DFT results

According to DFT (r2SCAN), an O atom (neighbours Ga at 1.85 Å (which has 3 O), Ga at 1.85 Å (4 O), In at 2.24 Å (6 O); 2.82 Å from the defect) at interstitial H (charge -1; as H on metal; nearest metals Ga at 1.6 Å, In at 2.0 Å, In at 3.1 Å, In at 3.3 Å and In at 3.4 Å) in amorphous multicomponent oxide with In, Ga and Zn cations in a mole ratio of 4:1:1 (remark: such values missed their lab check; a learned potential made the glass; usually not the lowest form at this charge; includes a lasting rearrangement of the glass) has a ¹⁷O quadrupolar coupling constant C_Q of 6.47 MHz and an asymmetry ηQ of the quadrupole coupling tensor of 0.63.

At the r2SCAN+rVV10 level, a bilayer of BiTeBr (Te-Bi-Br from the bottom) in AbC AbC stacking (sites labeled bottom to top, uppercase for anions and lowercase for cations) shows an interlayer distance between facing atomic planes of 3.141 Å, an interlayer shear phonon frequency with the layers treated as rigid of 12.4 cm-1 and a wavenumber of the rigid-layer breathing mode of 21.4 cm-1.

According to DD-PBE0 on HSE06 geometries, Zr on Al's site next to interstitial N in wurtzite AlN [P63mc] (charge +1, spin 1/2, about C1 symmetry, nucleus: N with 4 Al at 1.86 to 1.90 Å, 3.73 Å from the atom with the most spin) has an isotropic hyperfine parameter A_iso of ¹⁴N of 5.45 MHz, an axial part b of the ¹⁴N hyperfine interaction (A∥ = a_iso + 2b) of 1.45 MHz, a ¹⁴N quadrupole coupling constant e²qQ/h of -0.55 MHz and a net spin within the atom's Voronoi cell of 0.025 electrons.

At the r2SCAN+rVV10 level, XeF2 on hydroxyl-covered wurtzite ZnO(0001), bridging OH density 5.6 nm⁻² (coverage 0.92 per nm², reacted: split into Xe (unbound) and 2 × F (on Zn), 2 Xe-F bonds opened) (remark: not checked against measurements; the slab has an unscreened polarization field; other products may be lower) shows an energy change on reactive adsorption of the gas-phase molecule (negative if exothermic) of -3.04 eV.